First-principles data

Task: estimate the r2SCAN+rVV10 on rev-vdW-DF2 geometries result for an ordered monolayer of the carboxylic acid C13H23F3O2 (R-COOH → RCOO* + ½ H2, R = 12,12,12-trifluorododecyl) on clean Ru(0001) single-crystal surface (packing density 3.97 molecules/nm², 1 per supercell) (remark: this kind of calculation missed its lab check; such changes were mostly too negative).
Answer: work function shift ΔΦ on coating -0.62 eV

Q: What does r2SCAN + a Boltzmann size-effect model give for fluorite-type PtAl2 [Fm-3m] ((111) top surface, current along [10-1], single crystal with fully diffuse surfaces) (remark: not checked against measurements; its bulk resistivity comes from a calculation that missed its lab check)?
A: The resistivity of a 5 nm wide square wire at 295 K is 24.0 uOhm cm, the resistivity of a 10 nm wide square wire at 295 K is 15.2 uOhm cm and the resistivity of a 20 nm wide square wire at 295 K is 10.8 uOhm cm.

Task: estimate the RPBE on r2SCAN geometries result for Ni_Al at the (112) APB in nickel monoaluminide (NiAl) [Pm-3m] (one half-crystal displaced by 1/2[11-1] relative to the other) (remark: not checked against measurements).
Answer: E<sub>seg</sub> at the site nearest the fault plane, negative for binding -0.524 eV

Q: What does r²SCAN give for a Zn atom (bonded to 4 O; 3.58 Å from the defect) at interstitial H (charge +1; as a hydroxyl; nearest metals Zn at 2.2 Å, Zn at 2.4 Å, Zn at 2.5 Å, Ga at 2.5 Å and In at 2.7 Å) in amorphous indium gallium zinc oxide with an atomic ratio of In:Ga:Zn = 1:1:2 (remark: not checked against measurements; a learned potential made the glass; without the cell's charged background, about 0.2 eV higher per unit of positive charge; with the core hole its sign may differ)?
A: The initial-state chemical shift of the Zn 1s binding energy from its mean in the defect-free film is -0.26 eV and the initial-state Zn 1s core-level binding energy shift relative to the same atom in the defect-free structure is -0.08 eV.